Computed values

With PBE0-D3(BJ), we obtain for the gas-phase reaction InMe2(NHEt) → InMe2 + NHEt a reactant In-N distance to the leaving group of 2.029 Å, a total Wiberg-Mayer bond order to the leaving ligand of 0.96, a reciprocal of the compliance constant of the bond that breaks of 275 N/m, a QTAIM charge of the leaving ligand in the reactant of -0.57 e and an electronic bond dissociation energy without fragment relaxation of 303 kJ mol⁻¹.
With r2SCAN on r2SCAN+rVV10 geometries, we obtain for a freestanding (0001)-oriented film of wurtzite AlN (P63mc, 6 cation layers thick) (2×2 in-plane cell, positive termination decorated with F⁻ and negative termination with H⁺, 4 of each per 33 Å²) (remark: not checked against measurements; unsure, as the film's gap is nearly or fully closed in r2SCAN+rVV10; sensitive to the arrangement of H) a vacuum level offset ΔE_vac (positive polar face minus negative polar face) of 5.27 eV.
Calculations on an O atom (in MoO2; bonded to Mo, and to 3 Co of the surface) of the adsorbed product of the step MoO2Cl* → MoO2* + Cl* (earlier: MoO2Cl2 dissociates at its bond to Cl) on pristine Co(0001) (areal coverage of 1.19 per square nanometer) with r2SCAN on r2SCAN+rVV10 geometries (remark: the product may have lower forms) yield a net Bader charge of the oxygen atom in the ground state of -1.08 e, a Bader charge of O with the core hole (hole charge included) of -0.75 e and a number of electrons gained by the adsorbate on core-hole formation from Bader analysis, which overestimates the charge transfer of 0.78.
With rev-vdW-DF2, we obtain for the band of the antisymmetric C-H stretch of CH3 bonded to Si (6 modes per cell) at the reacting site after the step SiMe3(NMe2) → SiMe3* + NMe2* on adsorbate-free (-111) face of monoclinic-phase HfO2 (computational cell 1.3 nm² in area) (remark: such values missed their lab check in r2SCAN+rVV10; the product may have lower forms) a harmonic vibrational frequency (intensity-weighted average) of 3007 cm⁻¹.
With r2SCAN+rVV10, we obtain for Cu_6 on H-terminated Si(100)-(2×1), one H per dimer atom (most stable 3D or vertical isomer) a shortest Cu-Cu distance in the cluster of 2.28 Å, a d_min(H_surf) of 1.57 Å, a net Bader charge of the cluster of -0.23 e, a m_s of the cluster (Hirshfeld, net) of 0.0 μ_B and a cluster–substrate binding energy excluding the relaxation of the detached cluster (positive = bound) of 4.97 eV.
With RPBE//r2SCAN+rVV10, we obtain for the reaction Br* + H* → HBr(g) (recombinative desorption) at an atom of a step's edge and the lower terrace's nearest (Si-Br and C-H) on stepped 4H-SiC(000-1) surface with bilayer steps, H-terminated except at the reaction site (slab model with a 2.62 nm² lateral cell) (remark: r2SCAN+rVV10 missed its lab check on barriers; a spin crossing wasn't calculated; other bonds change too) an energy barrier of the reverse surface reaction, from adsorbed products of 0.21 eV and an overall energy barrier including desorption (largest rise from any state to a later one) of 3.84 eV.
With harmonic transition-state theory on r2SCAN+rVV10//rev-vdW-DF2, we obtain for the reaction AlH(Me-amd)* → AlH* + Me-amd* on Rh(111) (Me-amd: N,N'-dimethylacetamidinate) (remark: the same calculation in rev-vdW-DF2 missed its lab check on barriers; DFT didn't follow the whole path; the slab's lower magnetic state isn't used) a base-10 logarithm of the forward reaction rate constant in s⁻¹ at 200 °C of 2.5, a base-10 logarithm of the forward reaction rate constant in s⁻¹ at 300 °C of 3.9, a base-10 logarithm of the forward reaction rate constant in s⁻¹ at 400 °C of 4.9 and a log₁₀(k_−1/s⁻¹), reverse step, per site with θ = 1 for each reacting adsorbate, T = 300 °C of 11.5.
With rev-vdW-DF2, we obtain for AlCp adsorbed on Al-terminated θ-CuAl2(001) precovered with 10.9 Al per nm² (slab area 1.46 × 10⁻¹⁴ cm² per cell) (remark: this method missed its lab check on clean surfaces; it binds differently on the clean surface) a coverage-induced change in adsorption energy from the clean surface (positive if weaker) of -0.42 eV.
Calculations on Ca:Hf0.5Zr0.5O2 in the antipolar Pbca phase, 9.38 cation% Ca, with compensating V_O on 4.69% of O sites (fully relaxed Zr15Hf14Ca3O61 supercell, one special quasi-random structure) with r2SCAN+rVV10 (remark: not checked against measurements; a more distorted form of the stress-free polar phase is lower) yield an energy referenced to the polar Pca21 structure of -40.2 meV per formula unit.
With rev-vdW-DF2, we obtain for Al(C2H5)2Br adsorbed on Al-terminated Al3Ta(110) (remark: some starts fell apart, so it may be short-lived) a longest intra-adsorbate C-C bond length of 1.54 Å.
Calculations on slip by 1/3[2-1-10] on (0001) in Be [P63/mmc] with PBEsol on r2SCAN geometries (remark: not checked against measurements) yield an unstable stacking energy, atoms relaxed laterally as well as along the fault normal of 830 mJ/m².
With transition-state theory on rev-vdW-DF2//r2SCAN+rVV10, we obtain for MoO2Cl2 adsorbed on a full inhibitor layer of aniline (bound by aniline → C6H6N* + H*; 1.4 per nm²), less one molecule per cell, on dehydrated a-SiO2 (1.4 free OH nm⁻², strained and exposed Si) (1.45 nm² of surface per supercell) (remark: not checked against measurements; one patch of a glass that a learned potential made; the slab has a lower form; with estimated vibrations) a molecular desorption activation energy from the local Arrhenius slope at 400 °C of 0.57 eV, a decadic logarithm of the molecular desorption rate constant in s⁻¹ at 250 °C of 11.7 and a decadic logarithm of the molecular desorption rate constant in s⁻¹ at 400 °C of 13.0.